Simulation summary

formula  space group  method  remark  result
LuGaO3  R-3c  WC  -  harmonic mean of the directional hole effective masses 0.939 m_e
K2Pt3Se4  Fmmm  vdW-DF-cx  -  harmonic mean of the directional hole effective masses 0.471 m_e
In2TeSSe  Cc  PBEsol  -  harmonic mean of the directional hole effective masses 0.426 m_e; arithmetic mean of the Voigt and Reuss shear moduli 8.77 GPa; Young's modulus (Voigt–Reuss–Hill average) 22.05 GPa; Voigt-Reuss-Hill Poisson ratio ν_VRH 0.257; longitudinal acoustic velocity (polycrystalline average) 2.431 km s⁻¹
TlZnInI2Br4  C2  LDA  -  harmonic mean of the directional hole effective masses 0.650 m_e
CsRb2Br3  P-3m1  r²SCAN  -  harmonic mean of the directional hole effective masses 1.575 m_e
MnHfF6  R-3  WC  doubtful  harmonic mean of the directional hole effective masses 1.814 m_e
CaCu2SiSe4  I-42m  PBEsol  -  harmonic mean of the directional hole effective masses 0.664 m_e; arithmetic mean of the Voigt and Reuss shear moduli 9.51 GPa; Young's modulus (Voigt–Reuss–Hill average) 27.01 GPa; elastic constant C11 89.23 GPa; elastic constant C12 67.94 GPa
Al3P2As  Imm2  mBEEF  -  harmonic mean of the directional hole effective masses 0.378 m_e